Calculated properties

## (001)-oriented polar orthorhombic HfO2 (space group Pca2_1) between short-circuited titanium-terminated TiN(111) electrodes, 8 cation planes thick, rock-salt TiN strained to fit the film, abrupt single-domain model, polarization counted from cubic fluorite, with 1/2 O removed and 1/2 F added for each outermost cation at its top interface
TASK on r2SCAN+rVV10 geometries results
remark: not checked against measurements; such voltages were far off in lab checks, mostly with the wrong sign
built-in voltage (top electron barrier minus bottom, at zero displacement field): -0.07 V